Calculated properties

1. ZrO2 (polar orthorhombic Pca2₁) doped with Ca on 9.38% of the cation sublattice and charge-balanced by vacancies on 4.69% of O sites, fully relaxed (zero stress), one Zr29Ca3O61 SQS realization, single ferroelectric domain, Voigt axes 1 ∥ long lattice vector and 3 ∥ P counted from fluorite: PBEsol (remark: not checked against measurements; the polar phase is strongly distorted; functionals disagree widely) clamped-film piezoelectric coefficient d33,f along c -2.25 pm/V
2. clean amorphous InGaZnO4, F atom (bonded to W, and to Ga of the surface) of intact adsorbed WF6, adsorbed at a surface density of 0.86 × 10¹⁴ per cm²: r²SCAN+rVV10 (remark: one small patch, and a learned potential made the glass; partly dissociated, with a bond stretched by over 18%; a bond of the surface opens) internuclear distance of the fluorine-tungsten bond 2.24 Å, F–Ga(surf) bond length 1.84 Å, vertical distance above the highest heavy atom of the adsorbate-free surface 0.5 Å
3. clean InP(001)-2×4 with mixed dimers, reaction GaCl3(g) → GaCl2* + Cl* (dissociative adsorption; GaCl2 goes to the P atom and Cl to the In atom) at the two atoms of one dimer (bare In and bare P), 2.77 nm² cell: HSE06-D3(BJ)//r²SCAN+rVV10 (remark: not checked against measurements) adsorption energy prior to reaction, negative for binding -2.27 eV, reaction energy from separated reactants to product -1.90 eV
4. TiN(100) (clean surface), reaction Mo(NMe2)4 → Mo(NMe2)3* + NMe2* (Mo(NMe2)4 = tetrakis(dimethylamido)molybdenum), slab cell with a surface area of 1.16 nm²: optB88-vdW//r²SCAN+rVV10 (remark: r2SCAN+rVV10 missed its lab check on barriers; a higher saddle may lie on the way; a structure isn't fully relaxed; crowded by its periodic images; the path was followed in a higher electronic state) activation energy Ea referenced to the adsorbed state 0.69 eV, transition-state energy referenced to the reactants at infinite separation -2.14 eV
5. cleavage of chlorine from surface-bound Ti(CH3)Cl, with Ti(CH3) and Cl both staying adsorbed, on Al3Ti(110) terminated by aluminum: r²SCAN+rVV10//rev-vdW-DF2 (remark: this method puts whole depositions too far uphill) reaction energy with each species adsorbed separately 0.77 eV
6. C adatom on Rh(211): rev-vdW-DF2 net Bader charge of the adsorbate -0.52 e, work function shift on adsorption at 1 adsorbate per 1.07 nm² 0.03 eV, highest-frequency harmonic mode of the adsorbate 554 cm⁻¹
7. dangling bond of N3≡Ga• type near the Al0.25Ga0.75N(0001)/Al2O3 interface, 0.9 Å into the Al0.25Ga0.75N from interface 1, the Ga face, (0001), of Al0.25Ga0.75N against Al2O3, total charge 0, reaction: Ga• + NH3 → Ga-NH2 + H: HSE06 + transition-state theory with a kT/h prefactor (remark: one path at one site in one model; the released atom ends up bonded, not free; not checked against measurements) log10 kr (s⁻¹, ZPE-corrected, T = 125 °C) 7.9, log10 kr (s⁻¹, ZPE-corrected, T = 400 °C) 10.2
8. α-cristobalite SiO2(101) with 4.9 single silanols per nm², C atom (in C7H10HfN; bonded to H, 2 C and Hf; one of 5 alike) of the adsorbed product of the step O-Hf(C5H5)(NMe2)2* → O-Hf(C5H5)(NMeCH2)* + HNMe2 (earlier: HfCp(NMe2)3 binds at O-H and loses NMe2 as HNMe2), coverage 0.61 per nm²: r²SCAN on r²SCAN+rVV10 geometries (remark: the product may have lower forms) Bader charge on C in the ground state -0.12 e, Bader charge on core-ionised C, counting the hole's positive charge -1.27 e, core-hole-induced increase in the adsorbate's Bader electron count (overestimates CT) 0.12, spread of initial-state C 1s binding-energy shifts over like sites (maximum minus minimum) 0.20 eV